DFT results

Crystal	Space group	Method	V/N [Å3/atom]
Na2MgF4	Cmmm	r²SCAN	13.4